DFT results

compound  space group  system  theory  computed energy gap [eV]  experiment
ordered W<sub>0.75</sub>Mo<sub>0.25</sub>Se<sub>2</sub>  P-6m2, #187  -  PBE+D3(BJ)  0.81  -
Ni  Im-3m  at 4.5 GPa  r2SCAN  0.00  Ni (Fm-3m) at ambient pressure: band gap = 0 eV (a metal, no gap)
HfNiGe  F-43m  on the lattice of HfNiSn  PBEsol  0.50  -
B1 strontium oxide  -  external pressure of 10 GPa  PBE  3.23  SrO (Fm-3m) at ambient pressure: band gap = 5.8 eV
NiPtGe  Pm, #6  biaxially strained by -0.8% in the (010) plane  PBE  0.00  -
Li<sub>3</sub>Te<sub>4</sub>TaO<sub>12</sub>  P1, #1  -  PBEsol  2.98  -
FeCuC<sub>2</sub>O<sub>6</sub>  R-3, #148  biaxially strained by -2.25% in the (0001) plane  B3LYP  0.85  -
BiSbSe3  R3m  -  HSE06  0.26  -